According to r²SCAN on HSE06 geometries, a pair made of Cd at the Ga position and In at the Ga position in wurtzite GaN (P63mc) (charge +1, spin 1, about C1 symmetry, nucleus: N with 3 Ga at 1.93 to 1.95 Å and 1 Cd at 2.20 Å, 3.54 Å from the atom with the most spin) (remark: in a test radical the isotropic part was over 25% off the all-electron value) has a ¹⁴N isotropic hyperfine coupling constant of 7.80 MHz and a nitrogen-14 anisotropic hyperfine parameter (A∥ − a)/2 of 5.49 MHz.